Computed values

Zr2NiZn3 (space group #194) by DFT (PBEsol) => E_form -0.35 eV per atom
In4AlP4Sb (space group #119) by PET-OMat-S (machine-learned potential) => E_form -0.24 eV per atom
Bi3SbP4S4 (space group P1) by vdW-DF-cx (remark: doubtful: it includes the strain energy of another functional's geometry) => E_form -0.09 eV per atom
TiPtAu7 (space group Imm2) by r2SCAN meta-GGA => E_form -0.14 eV per atom
Hf4Zr2CO2 (space group #12) by SevenNet-0 (machine-learned potential) => E_form -1.37 eV per atom
Mn2Ni2PdCu (space group #139) by MACE-MPA-0 (machine-learned potential) => E_form -0.05 eV per atom
Ni8Sb (space group #139) by HSE06 hybrid DFT (remark: doubtful: it includes the strain energy of another functional's geometry) => E_form -0.08 eV per atom
Y3PSbAs (space group C2/m) by HSE06 hybrid DFT => E_form -1.65 eV per atom
Zr3CoGe2 (space group #62) by DFT-LDA (remark: doubtful: it includes the strain energy of another functional's geometry) => E_form -0.74 eV per atom
Ta2WGe3Si3 (space group #5) by DFT (PBEsol) => E_form -0.33 eV per atom
PdPb2 (space group #140) by OFR2 => E_form -0.22 eV per atom
CaCu2Si (space group #166) by MS0 (remark: doubtful: it includes the strain energy of another functional's geometry) => E_form -0.23 eV per atom
SrCaNb2O6 (space group #121) by vdW-DF-C09 (remark: doubtful: it includes the strain energy of another functional's geometry) => E_form -3.13 eV per atom
La2Pd5PtSi (space group #8) by SevenNet-l3i5 (machine-learned potential) => E_form -0.97 eV per atom
TaSn3S6Se2 (space group Pm) by rVV10 => E_form -0.58 eV per atom
NbV3O10 (space group #6) by DFT (PBEsol) (remark: doubtful: it includes the strain energy of another functional's geometry) => E_form -2.37 eV per atom